Calculated properties

r2SCAN+rVV10 with HSE06 band edges run on I4/mmm In(001)/Fm-3m BaSe(100) Schottky contact (remark: this method failed a lab check: a barrier's change between two metals on one substrate) finished: electron barrier = 0.694 eV, hole barrier = 1.97 eV